DFT results

Calculations on 16 µm of 3C-C, doped to 4e15 cm⁻³ with Golden-rule ionisation rates on PBE orbitals with energies corrected to HSE06 yield an Eth,h of 7.74 eV.
Calculations on Ba2SeS (space group R-3m) with hybrid DFT (HSE06) yield a theoretical Eg of 2.9 eV.
With r²SCAN+rVV10, we obtain for Tl2NaF4 (space group C2/m) a magnetization M of 0.0 μ_B/atom.
Calculations on AgPd2LuSr (space group Pmmn) with DFT (r2SCAN) yield an E_form of -0.6 eV/atom.
Calculations on O3-ScNaO2 with DFT (r2SCAN) yield a magnetization M of 0.0 μ_B/atom.
With r²SCAN+rVV10, we obtain for OsBaO5 (space group R32) (NSP calculation) an atomic volume of 15 Å3/atom.
With HSE (33% exact exchange) defect energies in mass action, we obtain for SnS, doped with 10^18.6 cm⁻³ Na, grown at 300 °C with anion share 1 (remark: an upper limit) a log10 of the compensating charge density in cm⁻³ of 12.
With DFT (r2SCAN), we obtain for InLu3C (space group Pm-3m) a mass density of 10.07 g cm⁻³, a decomposition energy (negative if stable) of -196 meV per atom, a cohesive energy (E_coh) of 5.31 eV/atom and a Fermi-level density of states of 0.07 per eV per atom.
Calculations on the (103) surface of Fe2ErSi2 (space group I4/mmm) with learned potential, on a structure that it relaxed and DFT didn't yield an E_ads(N) from an ML potential on its own relaxed geometry without DFT relaxation of -0.99 eV.
Calculations on ZnCsSb (space group P6_3/mmc) with r²SCAN+rVV10 yield an E_form of -0.5 eV/atom.
With DFT (r2SCAN), we obtain for LaBN2 (space group R-3c) a mass density of 5.66 g cm⁻³, a decomposition energy (negative if stable) of 16 meV per atom and a cohesive energy (E_coh) of 6.47 eV/atom.
With DFT (r2SCAN), we obtain for Al7Ga9O24 (space group R3) an atomic volume of 9 Å3/atom.
With r²SCAN+rVV10, we obtain for BiLi2NaCl6 (space group R-3) an E_form of -1.7 eV/atom.
Calculations on the (110) surface of Zn3Rb2O4 (space group Iba2) with r²SCAN+rVV10 yield an E_surf of 0.5 J m⁻².
Calculations on KNiGe (space group P4/nmm) with r²SCAN+rVV10 yield an E_form of -0.2 eV/atom.
With r²SCAN (on a learned potential's structures, which DFT didn't relax again where its forces were small, with any size correction from that potential's own relaxations), we obtain for takedaite (Ca3B2O6) a Cu interstitial migration barrier of 0.63 eV.
Calculations on Sc4C2PI (space group P6_3/mmc) with r²SCAN+rVV10 yield a mass density of 4.35 g cm⁻³, a decomposition energy (negative if stable) of 30 meV per atom, a cohesive energy (E_coh) of 5.72 eV/atom and a Fermi-level density of states of 0.11 per eV per atom.
Calculations on tetragonal SiS2 (space group I-42d) with DFT (r2SCAN) yield a mass density of 2.28 g cm⁻³, a decomposition energy (negative if stable) of 22 meV per atom and a cohesive energy (E_coh) of 4.26 eV/atom. Experimentally, SiS2 (Ibam) has a cohesive energy of 4.21 eV per atom (heats of formation). Experimentally, SiS2 (orthorhombic, Ibam) has a density of 2.02 g/cm³.
Calculations on a contact with 1 atomic layers of MgS sandwiched between Rh and InP(110) with DFT (PBEsol) yield a log₁₀ of the areal density of midgap states of 13.75 per eV and cm², a work of separation (WoS) of 1.26 J m⁻² and a S parameter for Fermi-level pinning of 0.49.
With LDA, we obtain for Y3Si5/Si (La first, Ga fraction 2/3 in plane 1, doping 2.5 × 10²⁰ cm⁻³) a work of separation (WoS) of 2.60 J m⁻², a Fermi-level penetration into the slab's own bands of 0.00 eV, a log₁₀ of the contact resistivity for n-type doping of -9.12 Ω cm² and a log₁₀ of the contact resistivity for p-type doping of -8.82 Ω cm².
Calculations on magnesium-doped CuGaSe2 with a dopant concentration of 10^19 cm⁻³, grown at 950 °C with anion and copper shares of 1 and 0.6 respectively with HSE (33% exact exchange) defect energies with mass action yield a log10 of the hole concentration in cm⁻³ of 19.74, a log10 dopant solubility [cm^-3] of 20.62 and a supersaturation of the dopant of -0.424 eV.
With r²SCAN+rVV10, we obtain for SnTlCl3 (space group Pnma) a mass density of 4.79 g cm⁻³, a decomposition energy (negative if stable) of 39 meV per atom and a cohesive energy (E_coh) of 3.15 eV/atom.
Calculations on LuNaTe2 (space group R-3m) (gap: HSE06, wavelength: 589, thickness: 500) with DFT (r2SCAN) yield a theoretical Kane parameter Ep for the transition across the lowest direct bandgap of 3.34 eV.
Calculations on CuSr2LiO4 (space group I4/mmm) with DFT (r2SCAN) yield an E_form of -2.2 eV/atom.